Compound	Symmetry	System	Theory	Remark	Result	experiment
rhombohedral Pb<sub>3</sub>GeSe<sub>4</sub>	R-3m	-	r2SCAN meta-GGA	doubtful	reciprocal of the direction-averaged inverse hole effective mass 0.117 m0	-
rhombohedral CdGe<sub>3</sub>Se<sub>2</sub>Te<sub>2</sub>	R3m	-	DFT (PBEsol)	doubtful: the gap is so narrow that the bands may be inverted	reciprocal of the direction-averaged inverse hole effective mass 0.188 m0	-
monoclinic C<sub>2</sub>Cl<sub>3</sub>N	P2<sub>1</sub>/c	at 1.5 GPa	DFT-LDA	doubtful	reciprocal of the direction-averaged inverse hole effective mass 2.843 m0	-
monoclinic Mn<sub>2</sub>GeI<sub>6</sub>	C2/m	-	HISS	-	reciprocal of the direction-averaged inverse hole effective mass 0.710 m0; largest single-site spin moment (m<sub>max</sub>) 4.736 μB	-
monoclinic NbBiCa<sub>2</sub>O<sub>6</sub>	C2/m	-	r2SCAN meta-GGA	-	reciprocal of the direction-averaged inverse hole effective mass 0.535 m0; G<sub>H</sub> 55.06 GPa; Hill-averaged Young's modulus 146.3 GPa; Poisson's ratio ν<sub>H</sub> in the Hill approximation 0.329; polycrystalline longitudinal elastic wave velocity v<sub>l</sub> 6.162 km s⁻¹	-
orthorhombic PbTe	Cmcm	-	r2SCAN+rVV10	doubtful	reciprocal of the direction-averaged inverse hole effective mass 0.177 m0	PbTe (halite, Fm-3m): hole mass 0.14 m_e (density-of-states)
orthorhombic Na<sub>4</sub>ZnMgSi<sub>2</sub>Se<sub>8</sub>	Amm2	at 3 GPa	mBJ	doubtful	reciprocal of the direction-averaged inverse hole effective mass 1.165 m0	-
orthorhombic KCO<sub>2</sub>H	Cmcm	ε<sub>biax</sub> = +2% in the (100) plane	mBJ	doubtful	reciprocal of the direction-averaged inverse hole effective mass 5.774 m0	-
HgAlInS2Te2	C2	-	DFT-LDA	-	reciprocal of the direction-averaged inverse hole effective mass 0.262 m0	-
trigonal HgO	P3<sub>2</sub>21	uniaxially strained by +2% along [11-20]	DFT-LDA	doubtful	reciprocal of the direction-averaged inverse hole effective mass 1.859 m0	-
orthorhombic Cd<sub>2</sub>PbSTe<sub>2</sub>	Imm2	-	r2SCAN meta-GGA	-	reciprocal of the direction-averaged inverse hole effective mass 0.768 m0	-
rhombohedral Sb<sub>4</sub>SSe<sub>3</sub>Te<sub>2</sub>	R3m	ε<sub>biax</sub> = -1% in the (0001) plane	TASK	-	reciprocal of the direction-averaged inverse hole effective mass 1.065 m0	-
InGaZnO4	R3m	+1.5% biaxial strain in the (10-10) plane	mBJ	-	reciprocal of the direction-averaged inverse hole effective mass 1.798 m0	-
monoclinic Zn<sub>5</sub>CdSTe<sub>3</sub>Se<sub>2</sub>	Pm	cell parameters taken from MgZn<sub>5</sub>STe<sub>3</sub>Se<sub>2</sub>	DFT-LDA	-	reciprocal of the direction-averaged inverse hole effective mass 0.213 m0	-
monoclinic BiBaTe<sub>2</sub>F	C2/m	-	r2SCAN-L	-	reciprocal of the direction-averaged inverse hole effective mass 1.337 m0	-
orthorhombic Ga<sub>2</sub>ScN<sub>3</sub>	Amm2	-	HLE16	-	reciprocal of the direction-averaged inverse hole effective mass 0.349 m0	-
tetragonal Zr<sub>3</sub>SnPb<sub>2</sub>O<sub>9</sub>	P4/mmm	cell parameters taken from Pb<sub>2</sub>SnTi<sub>3</sub>O<sub>9</sub>	DFT (PBEsol)	-	reciprocal of the direction-averaged inverse hole effective mass 0.373 m0	-
θ-Al<sub>2</sub>O<sub>3</sub>	-	[100], [010] shear strain component = +2.25%	mBEEF	-	reciprocal of the direction-averaged inverse hole effective mass 4.465 m0; strain energy per atom 2.034 meV per atom; σ<sub>shear</sub> 3.082 GPa	-
orthorhombic Na<sub>2</sub>SeO<sub>4</sub>	Cmcm	+1.5% strain along [010], no Poisson relaxation	DFT-LDA	-	reciprocal of the direction-averaged inverse hole effective mass 3.040 m0	-
monoclinic VLi<sub>3</sub>O<sub>4</sub>	P2/c	-	DFT-LDA	-	reciprocal of the direction-averaged inverse hole effective mass 1.372 m0	-
orthorhombic Mn<sub>2</sub>KCl<sub>7</sub>	Cmmm	-	HSE06 hybrid DFT	not the ground state; doubtful	reciprocal of the direction-averaged inverse hole effective mass 1.781 m0	-
monoclinic C<sub>4</sub>HN<sub>5</sub>	P2<sub>1</sub>/c	-	r2SCAN+D3(BJ)	-	reciprocal of the direction-averaged inverse hole effective mass 5.329 m0	-
Mg10SeSTe8	C222	-	r2SCAN meta-GGA	-	reciprocal of the direction-averaged inverse hole effective mass 0.533 m0	-
tetragonal Cu<sub>2</sub>Sb<sub>2</sub>O<sub>2</sub>SSe	P4mm	-	r2SCAN+D4	-	reciprocal of the direction-averaged inverse hole effective mass 0.384 m0	-